compound  symmetry  system  functional  E(ε) − E(0) [meV/atom]  average in-plane stress (tensile positive) [GPa]
trigonal Ga4SeS3  #156  -0.8% (0001) biaxial strain  PBE+D3(BJ)  1.330  -1.051